Computed values

crystal; method; formation energy [eV/atom]
L12 SnPd₃; r²SCAN+rVV10; -0.5